Computed values

CuOsSc2 (1 1 1) (Fm-3m, no. 225) was studied in r2SCAN, where its work function equals 3.4 eV.